DFT results

At the r2SCAN level, InBa5 (P4/mmm) (+1.2% (100) biaxial strain) shows a lattice parameter c of 18.44 Å, a density ρ of 3.790 g/cm^3, an average nearest-neighbor distance ⟨d_NN⟩ of 4.003 Å, a minimum distance from Ba to its nearest neighbors of 3.675 Å, a maximum distance from Ba to its first-shell neighbors of 4.814 Å and a strain perpendicular to the (100) plane of -0.364 %.

According to LDA (VWN), Fe2CoGe (P4/mmm) (+1% biaxial strain in the (100) plane) has a mean density of states in a window of roughly ±0.2 eV centred on E_F of 0.989 states/eV per atom, an average v_F of 1.773 10⁵ m/s, a near-E_F spin polarization of -70.73 % and a max. atomic spin moment m_s of 2.343 μB.

At the r2SCAN level, ScNiCu (Cmcm) shows a ρ(300 K) of 21 μΩ cm.

At the r2SCAN level, PbCdSnS3 (P3m1) (+1.5% biaxial strain in the (0001) plane, other dimensions held) (remark: without LO-TO splitting) shows a highest phonon wavenumber at q = 0 (without LO–TO splitting) of 239 cm-1.